Calculated properties

| compound | symmetry | case | theory | remark | result |
|---|---|---|---|---|---|
| C3H5N9 | P-1 | - | r2SCAN+rVV10 | - | rms displacement at 298 K (C, a) 0.128 Å; rms displacement at 298 K (C, b) 0.142 Å; rms displacement at 298 K (C, c) 0.142 Å; rms displacement at 298 K (H, a) 0.191 Å; rms displacement at 298 K (H, b) 0.196 Å; rms displacement at 298 K (H, c) 0.206 Å |
| caesium triborate (CsB3O5) | P2_12_12_1 | electron transport | HSE06 + SOC | - | highest power factor over relaxation time (300 K) 3.0 ×10¹⁰ W/(m K² s); highest power factor over relaxation time (600 K) 8.4 ×10¹⁰ W/(m K² s); highest power factor over relaxation time (900 K) 15 ×10¹⁰ W/(m K² s) |
| Sr6AlRu2O12 | C2/m | - | r2SCAN | - | volume 13.4 Å³ per atom |
| calcium selenate (CaSeO4) | Cmce | - | r2SCAN | - | vibrational free energy (50 K) 72 meV/atom; vibrational free energy (100 K) 70 meV/atom; vibrational free energy (200 K) 60 meV/atom; vibrational free energy (298 K) 43 meV/atom; vibrational free energy (600 K) -46 meV/atom; vibrational free energy (1000 K) -218 meV/atom |
| BaAs2P | C2/m | - | r2SCAN + SOC | The undoped crystal's own electrons and holes change the coefficient by 10 μV/K or more up to 10¹⁸ per cm³ at 600 K and up to 10¹⁹ at 900 K, and the second set's often at heavier doping and lower temperature too. Those values, of which some even have their sign reversed, hang on the gap, and on giving electrons and holes the same relaxation time. r2SCAN usually makes a gap too narrow. HSE06 gives these bands a gap of 0.91 eV | undoped Seebeck coefficient with scattering by density of states (300 K) -454 μV/K; undoped Seebeck coefficient with scattering by density of states (600 K) -332 μV/K; undoped Seebeck coefficient with scattering by density of states (900 K) -289 μV/K |
| InGa2As3 | Cc | - | r2SCAN + SOC | The undoped crystal's own electrons and holes change the coefficient by 10 μV/K or more up to 10¹⁸ per cm³ at 900 K, and the second set's often at heavier doping and lower temperature too. Those values hang on the gap, and on giving electrons and holes the same relaxation time. r2SCAN usually makes a gap too narrow. HSE06 gives these bands a gap of 0.91 eV | undoped Seebeck coefficient (third, 300 K) -794 μV/K; undoped Seebeck coefficient (third, 600 K) -376 μV/K; undoped Seebeck coefficient (third, 900 K) -241 μV/K |
| BaIn2As2 | P2/m | - | r2SCAN + SOC | The undoped crystal's own electrons and holes change the coefficient by 10 μV/K or more up to 10¹⁸ per cm³ at 600 K and up to 10¹⁹ at 900 K, and the second set's often at heavier doping and lower temperature too. Those values hang on the gap, and on giving electrons and holes the same relaxation time. r2SCAN usually makes a gap too narrow. HSE06 gives these bands a gap of 0.67 eV | undoped Seebeck coefficient (third, 300 K) -508 μV/K; undoped Seebeck coefficient (third, 600 K) -274 μV/K; undoped Seebeck coefficient (third, 900 K) -206 μV/K |
| luzonite-type InGa3P4 | P-43m | - | r2SCAN | signs depend on the cell's orientation | Pockels coefficient (r41) -1.59 pm/V |